- amorphous indium gallium zinc oxide with an atomic ratio of In:Ga:Zn = 2:1:3, O vacancy holding one H (charge 0; as H on metal; the missing O was bonded to 1 In and 3 Zn; nearest metals Zn at 1.9 Å, Zn at 2.2 Å, In at 2.2 Å, Zn at 2.4 Å and Zn at 3.2 Å): DFT-HSE06 (remark: not checked against measurements; a learned potential made the glass; it may ionize in a larger cell) energy relative to the mean of the two neighbouring charge states (positive if this form is never stable) 1.59 eV
- α-cristobalite SiO2(101) with 4.9 single silanols per nm², C atom (in a molecule with no bond to the surface; bonded to 3 H and N; one of 8 alike) of intact adsorbed Zr(NMe2)4, coverage 0.61 per nm²: r²SCAN+rVV10 (remark: at best metastable, as a reacted form is lower) shortest bond length C-H 1.09 Å, longest bond length C-H 1.10 Å, bond length C-N 1.45 Å, height above the adsorbate-free surface's top heavy atom 1.9 Å
- reaction Ru(C6H6)(chd)* → Ru(chd)* + C6H6* on Ru(10-15) precovered with 5.9 NH per nm², 1.69 nm² cell, chd: 1,3-cyclohexadiene: harmonic transition-state theory on r²SCAN+rVV10//rev-vdW-DF2 (remark: the same calculation in rev-vdW-DF2 missed its lab check on clean surfaces' barriers; the layer rearranges into a higher form than its reference, and a lower one may exist; the search may have missed a lower arrangement of the layer; may be too fast, as any rise to the separated fragments isn't counted) log10 of the forward rate constant in s⁻¹ (200 °C) 9.5, log10 of the forward rate constant in s⁻¹ (300 °C) 10.2, log10 of the forward rate constant in s⁻¹ (400 °C) 10.7, log10 of the reaction probability per collision from the gas (300 °C, if the layer doesn't block it) 0.0
- antipolar Pbca phase of Hf0.5Zr0.5O2 with La and Ta substituted on 6.25% and 6.25% of the cation sites, respectively, in-plane lattice fixed to the polar phase's (001) plane at -2% biaxial strain, most stable orientation of this phase, one Hf14Zr14La2Ta2O64 special quasirandom structure: r²SCAN+rVV10 effective coordination number of La 6.9, mean bond length of La 2.374 Å, effective coordination number of Hf 6.8, mean bond length of Hf 2.137 Å, effective coordination number of Zr 6.7, mean bond length of Zr 2.150 Å
- Ge-substituted Pca2₁ Hf0.75Zr0.25O2, 6.25% of cation sites, fully relaxed, single Hf23Zr7Ge2O64 SQS: DFT (LDA) (remark: not checked against measurements) computed band gap (counting any defect levels) 3.76 eV
- vitreous GeSe2, reaction Ge-Se + HBr → Ge-Br + H-Se of one molecule with one Ge-Se bond, single reaction site picked for a low TS: breaking bond 2.5 Å, first shell of attacked Ge 3 Se, first shell of leaving Se 2 Ge, angle at leaving atom 93°: PBE0-D3(BJ) on r²SCAN+rVV10 geometries (remark: not checked against measurements; a learned potential made the glass) energy of the molecule beside the bond before it reacts (relative to the free gas and the empty glass) -0.50 eV
- SiH2I adsorbed on Ni-terminated δ-Ni2Si(100) (axes b < a < c) precovered with 22.9 Ni per nm², lateral cell area: 1.05 nm²: RPBE//rev-vdW-DF2 (remark: the same calculation in rev-vdW-DF2 missed its lab check on clean surfaces; an adsorbed state may be short-lived) formation energy (against SiH4(g), HI(g) and H2(g)) -2.27 eV
- anatase TiO2, Cu_Ti, total magnetization (μB): 3 for q = 0, 2 for q = -1: DD-r²SCAN (remark: the same atoms are lower as another defect; the host also self-traps holes; such values missed their lab check) vertical photoionization energy (hole release from charge 0) 2.14 eV
- AlN, V_Al-Be_Al complex, charge -1, spin 3/2, about Cs symmetry, nucleus: Be with 4 N at 1.76 to 1.83 Å, part of the defect, 1.76 Å from the atom with the most spin: DFT-HSE06 (remark: a state with opposed spins is lower; the ground state is unsure) principal ⁹Be hyperfine value (smallest in size) 0.71 MHz, principal ⁹Be hyperfine value (middle in size) 1.52 MHz, principal ⁹Be hyperfine value (largest in size) 1.97 MHz
- CdTe (F-43m) with Br on 1.56% of the Te sites (2.3×10²⁰ cm⁻³), periodic array of neutral dopants, at the undoped r2SCAN+rVV10 lattice, no spin-orbit coupling: LAK on r²SCAN geometries (remark: the same calculation in HSE06 missed its lab check) Fermi level above the valence band edge 2.079 eV, rise of the absorption edge 0.741 eV, optical effective mass of the electrons 0.287 m_e, unscreened plasma energy 1.04 eV
- cubic ScAl3 (space group Pm-3m, No. 221), L1₂ structure, uniaxial-stress compression along [100]: DFT-PBEsol true compressive stress (at 0.8% compressive strain) 1.49 GPa, true compressive stress (at 2% compressive strain) 3.75 GPa, true compressive stress (at 4% compressive strain) 7.49 GPa, true compressive stress (at 6% compressive strain) 11.1 GPa, true compressive stress (at 8% compressive strain) 14.4 GPa, true compressive stress (at 10% compressive strain) 17.2 GPa
- clean Ge(100)-p(2×2) with buckled dimers, N atom (in C6H18N3Sn; bonded to 2 C and Sn, and to Ge of the surface; one of 2 alike) of reacted Sn(NMe2)4 (split into C6H18N3Sn (on Ge) and C2H6N (on Ge)), coverage 0.78 × 10¹⁴ cm⁻²: HSE06 ΔSCF on r²SCAN+rVV10 geometries (remark: its lab check passed, but had no case like this; other products may be lower) core-level N 1s binding energy (from the vacuum level of the adsorbate-free surface, calibrated to one measured line) 403.63 eV
- cubic Y2O3 (space group Ia-3, No. 206), interstitial platinum (Pt_i) diffusion, path: the lowest for long-range travel, charge +2: DFT-r2SCAN (remark: a rival form or path lies close; not checked against measurements) lowest principal value of the saddle's elastic dipole less the ground state's orientation average (positive if it expands the crystal) -15.3 eV, middle principal value of the saddle's elastic dipole less the ground state's orientation average (positive if it expands the crystal) -2.6 eV, highest principal value of the saddle's elastic dipole less the ground state's orientation average (positive if it expands the crystal) 8.1 eV
- InSb (F-43m) with S on 3.12% of the Sb sites (4.5×10²⁰ cm⁻³), periodic array of neutral dopants, at the undoped r2SCAN+rVV10 lattice: DFT-r2SCAN (remark: not checked against measurements; rough, as the carriers share unlike valleys) mean linear lattice strain if the cell were freed -0.119 %, linear lattice strain per dopant density -2.64 Å³, computed change in the band gap from the dopants' lattice strain alone 0.022 eV
- GaN, Hg_Ga, charge -1, atom: Ga with 4 N at 1.89 to 1.96 Å, 3.2 Å from the defect: r²SCAN ΔSCF (remark: such values missed their lab check, which had only other elements) core-level Ga 2p binding-energy shift (relative to the perfect crystal) -0.52 eV, initial-state part of the Ga 2p shift (relative to the perfect crystal) -0.50 eV, final-state (screening) part of the Ga 2p shift (relative to the perfect crystal) -0.02 eV
- substitutional Cu–V_Al pair diffusion along the Σ3 (111)[1-10] symmetric tilt grain boundary in CsCl-type RhAl: DFT-PBEsol (remark: not checked against measurements) migration barrier (along [1-10]) 2.22 eV, migration barrier (along [11-2]) 2.22 eV, migration barrier in the easiest direction minus the bulk's -0.29 eV, migration barrier in the easiest direction minus the bulk's, plus the segregation energy -1.21 eV
- gas-phase dissociative electron attachment e⁻ + SiMe2F(NHSiMe3) → SiMe2F + NHSiMe3⁻: CCSD(T)//ωB97X-D3(BJ) (remark: not checked against measurements) thermochemical threshold energy at 0 K 3.32 eV
- HfZrO4 (space group Pc), C on O's site next to Sr on Hf's site, polar orthorhombic phase, Hf and Zr in alternate (001) planes, charge +1, spin 1/2, on the O site with 2 Hf and 2 Zr at a mean 2.19 Å, about C1 symmetry, nucleus: C with 2 O at 1.38 to 1.39 Å, 1 Zr at 2.28 Å and 2 Hf at 2.36 to 2.75 Å, part of the defect and with the most spin: r²SCAN on HSE06 geometries (remark: this charge is never the stable one; in a test radical the isotropic part was over 25% off the all-electron value) isotropic ¹³C hyperfine coupling a 126 MHz, axial ¹³C hyperfine coupling b (A∥ = a + 2b) 65.2 MHz
- orthorhombic Si2N2O (space group Cmc21, No. 36), H_i-C_N complex, minimum-energy configuration at every charge state: DFT-HSE06 (remark: not checked against measurements) relaxation volume (charge 0) 2.6 Å³, slope of the formation energy with tensile biaxial strain in the (001) plane (charge 0) -17 meV/%, slope of the formation energy with tensile strain under uniaxial stress along [100] (charge 0) -2 meV/%
- Sn-substituted perovskite SrZrO3 (4 Sn on Zr sites per 8 formula units), one quasi-random atomic arrangement, vanishing stress tensor, symmetry P-1, pseudo-cubic axes a, b, c from shortest to longest: r²SCAN+rVV10 (remark: this method missed its lab check) soft-mode frequency along a 145 cm-1, soft-mode frequency along b 144 cm-1, soft-mode frequency along c 237 cm-1, soft-mode share of the ionic permittivity along a 0.19, soft-mode share of the ionic permittivity along b 0.17, soft-mode share of the ionic permittivity along c 0.14
- a-InGaZnO4 (6.9 OH/nm²), C atom (bonded to 3 H and C; one of 2 alike) of intact adsorbed ZnEt2, coverage 0.43 × 10¹⁴ cm⁻²: PBEsol ΔSCF on r²SCAN+rVV10 geometries (remark: its lab check passed, but had no case like this; one small patch, and a learned potential made the glass; the surface is metastable, as it has a lower form) core-level C 1s binding energy (from the vacuum level of the adsorbate-free surface, calibrated to one measured line) 289.05 eV
- HCO/Ir(211) with 1.6 acac nm⁻² preadsorbed, 1.82 nm² cell, acac: acetylacetonate: r²SCAN+rVV10//rev-vdW-DF2 (remark: the same calculation in rev-vdW-DF2 missed its lab check on clean surfaces; the layer has a lower arrangement that the search missed; the search may have missed a lower arrangement of the layer) formation energy (against CH4(g), H2O(g) and H2(g)) 0.75 eV
- amorphous GaZnO_x (Ga/Zn = 1/1), Ga atom (bonded to 4 O; 2.09 Å from the defect) at an O vacancy with one H 2.8 Å away (charge -1; as H on metal; the missing O was bonded to 2 Ga and 1 Zn; the metals nearest to the vacant site are Ga at 1.5 Å, Zn at 1.9 Å, Ga at 2.1 Å, Zn at 3.3 Å and Ga at 3.4 Å): DFT-r2SCAN (remark: such values missed their lab check; a learned potential made the glass; metals trap two of the electrons) quadrupole coupling C_Q of ⁷¹Ga 18.6 MHz, field-gradient asymmetry η 0.74
- amorphous GaZnO_x (Ga/Zn = 5/1), O atom (neighbours Ga at 1.84 Å (which has 4 O), Ga at 1.85 Å (4 O), Ga at 2.02 Å (4 O)), defect-free quenched configuration #5, spectral broadening 1 eV, measured ZnO peak used as the energy calibration standard: LAK with a full core hole on r²SCAN geometries (remark: not checked against measurements; a learned potential made the glass) peak cross-section of the O K-edge absorption (1st of 3 peaks) 1.05 Mb, peak cross-section of the O K-edge absorption (2nd of 3 peaks) 1.04 Mb, peak cross-section of the O K-edge absorption (3rd of 3 peaks) 0.84 Mb
- cubic SiC (space group F-43m, No. 216), interstitial Na at the core of the 30° Shockley partial dislocation with C core atoms, Burgers vector 1/6⟨112⟩, line along ⟨110⟩, glide plane (111), core structure: glide set, with its core atoms paired along the line, one defect per 12.3 Å of line: HSE06 on r²SCAN geometries (remark: not checked against measurements) most stable charge state (at the core, Fermi level at mid-gap) 1 e, most stable charge state (in the bulk, Fermi level at mid-gap) 1 e
- exchange reaction SiF4(g) + GeH4(g) → SiHF3(g) + GeH3F(g): transition-state theory with Eckart tunneling on r²SCAN-D4//ωB97X-D3(BJ) (remark: not checked against measurements) log10 of the rate constant in cm³ molecule⁻¹ s⁻¹ (100 °C, high-pressure limit) -38.6, log10 of the rate constant in cm³ molecule⁻¹ s⁻¹ (200 °C, high-pressure limit) -33.0, log10 of the rate constant in cm³ molecule⁻¹ s⁻¹ (300 °C, high-pressure limit) -29.3, log10 of the rate constant in cm³ molecule⁻¹ s⁻¹ (400 °C, high-pressure limit) -26.7
- an As dangling bond (backed by one Al, one Ga and one In) near the interface of Al2O3 on As-terminated In0.5Ga0.5As(001), 1.0 Å into the In0.5Ga0.5As from interface 2, the lower As-terminated (001) face of In0.5Ga0.5As against Al2O3, total charge 0, reaction: As-H → bare As + H on a nearby anion: RPBE (remark: one path at one site in one model; may include a change elsewhere in the stack; not checked against measurements) reaction energy (final less initial state) 0.48 eV
- orthorhombic Si2CN4 (space group Aea2, No. 41), Bi_C: r²SCAN with HSE06 band edges (remark: spin-orbit coupling matters here, and is left out; an unsure finite-size correction; the carriers may be the host's own; a charge may not be stable; the host's gap may be too narrow; this method missed its lab check) transition level above valence band (-2/-3) 5.14 eV, transition level below conduction band (-2/-3) 0.63 eV
- the reaction Al(CH3)2Cl* + RuF5* → Al(CH3)2ClF* + RuF4* on Al/Ru-terminated RuAl(110): rev-vdW-DF2 (remark: this method puts whole depositions too far uphill; an adsorbate has partly split) reaction energy (each species adsorbed separately) -1.24 eV
- monoclinic ZrO2 (space group P21/c, No. 14), Ge_Zr-Al_Zr complex, charge 0, spin 1/2, about C1 symmetry, nucleus: Ge with 4 O at 1.80 to 1.83 Å, part of the defect, 2.7 Å from the atom with the most spin: DFT-HSE06 (remark: a lower, rearranged state exists; the isotropic part lacks core polarization) isotropic ⁷³Ge hyperfine coupling a 3.58 MHz, axial ⁷³Ge hyperfine coupling b (A∥ = a + 2b) 0.16 MHz
- perovskite BaZrO3 with 2 substitutional Sc_Zr and 1 V_O in 8 formula units, lowest-energy arrangement found, fully relaxed cell, space group Amm2, pseudocubic a ≤ b ≤ c, monodomain at 0 K, strain held fixed: DFT (LDA) (remark: the same calculation in r2SCAN+rVV10 missed its lab check; functionals disagree on whether it's polar; the cell is polar, so this may be a frozen ferroelectric's response) lowest principal static permittivity 35.9, middle principal static permittivity 43.2, highest principal static permittivity 45.9
- bare monoclinic HfO2(001), ordered monolayer of the carboxylic acid C8H8O2 (R-COOH → RCOO* + H*, R = benzyl, H* on a surface anion), 3.79 molecules per nm², 2 per cell: BEEF-vdW on rev-vdW-DF2 geometries (remark: this kind of calculation missed its lab check; such changes were mostly too negative; the surface may rebuild to a lower form; includes a rearrangement of the surface) change in work function on coating (the step in the vacuum level, with no band bending) -1.57 eV